Task: estimate the r2SCAN+rVV10 result for Ir<sub>3</sub>Ni [P4/mmm, tetragonal].
Answer: ΔH<sub>f</sub> 0.03 eV/atom